First-principles data

| Formula | System | Method | Density of states within about 0.2 eV of the Fermi level [states/eV per atom] |
|---|---|---|---|
| B1 ZrN | (001) slab, d_slab = 6.8 Å | rev-vdW-DF2 | 0.374 |